Calculated properties

HfSc5Ru4Ga2 in I4/mmm; r2SCAN; density of states within about 0.4 eV of the Fermi energy: 0.392 states/eV per atom; highest zone-center phonon frequency of the computed cell: 305.9 cm^-1; enthalpy of mixing ΔH$_{mix}$ from the P4/mmm end members Sc$_{3}$Ru$_{2}$Ga and Hf$_{3}$Ru$_{2}$Ga: -50.51 meV per atom
BaSr3In4N4 in I4mm; HSE06; density of states within about 0.4 eV of the Fermi energy: 0.144 states/eV per atom; enthalpy of mixing ΔH$_{mix}$ from the P4/nmm end members SrInN and BaInN: 16.09 meV per atom
SiGe in I213, on the lattice of SiSn; rev-vdW-DF2; density of states within about 0.4 eV of the Fermi energy: 0.206 states/eV per atom
La$_{6}$Te$_{4}$SO in #12; optB88-vdW; density of states within about 0.4 eV of the Fermi energy: 0.651 states/eV per atom
Ta$_{6}$CN$_{5}$ in #38; optB88-vdW; density of states within about 0.4 eV of the Fermi energy: 0.129 states/eV per atom
TaNb$_{5}$N$_{6}$ in #189; LDA; density of states within about 0.4 eV of the Fermi energy: 0.208 states/eV per atom
ScIrRhAl in I-4m2; HSE06; density of states within about 0.4 eV of the Fermi energy: 0.114 states/eV per atom
BaZn$_{2}$AlGe in #42; HISS; density of states within about 0.4 eV of the Fermi energy: 0.235 states/eV per atom
TaSe2 in P-6m2; mBEEF; density of states within about 0.4 eV of the Fermi energy: 0.641 states/eV per atom
MnMo$_{2}$Al$_{3}$ in #65; r2SCAN (remark: not the ground state); density of states within about 0.4 eV of the Fermi energy: 0.676 states/eV per atom; highest zone-center phonon frequency of the computed cell: 360.8 cm^-1; maximum local spin moment: 3.035 μ_B
MgZr$_{2}$In in #69; r2SCAN; density of states within about 0.4 eV of the Fermi energy: 0.842 states/eV per atom; highest zone-center phonon frequency of the computed cell: 277.5 cm^-1
BaCaMg$_{2}$Au$_{4}$Sn$_{2}$ in #21; HSE12s; density of states within about 0.4 eV of the Fermi energy: 0.433 states/eV per atom
CaNi$_{2}$PtAl$_{2}$ in #65; r2SCAN+rVV10; density of states within about 0.4 eV of the Fermi energy: 0.380 states/eV per atom; enthalpy of mixing ΔH$_{mix}$ from the P6/mmm end members CaNi$_{3}$Al$_{2}$ and CaPt$_{3}$Al$_{2}$: -44.66 meV per atom
Ru$_{2}$Rh$_{4}$In$_{5}$Ga in #107, ε_[110] = +3%, uniaxial; HSE06; density of states within about 0.4 eV of the Fermi energy: 0.235 states/eV per atom; strain energy: 7.397 meV per atom; longitudinal stress in uniaxial tension (+) or compression (−): 5.001 GPa
Ba4Mg2PdAuSn4 in Imm2; rev-vdW-DF2; density of states within about 0.4 eV of the Fermi energy: 0.771 states/eV per atom
Ta$_{2}$TiCo$_{9}$ in #164, -1.5% (0001) biaxial strain; r2SCAN+SOC; density of states within about 0.4 eV of the Fermi energy: 0.866 states/eV per atom; strain energy: 9.966 meV per atom; mean in-plane stress σ$_{∥}$ (positive = tensile): -9.480 GPa